Calculated properties

We ran r2SCAN on Be3MgS3Se (Pmm2) and found that its ρ_calc is 2.764 g/cm^3, its mean nearest-neighbour distance is 2.189 Å, its lattice parameter a is 3.604 Å, its unit-cell parameter b is 3.605 Å, its lattice constant c is 10.47 Å and its avg. NN distance at the Mg site (4 neighbors) is 2.402 Å.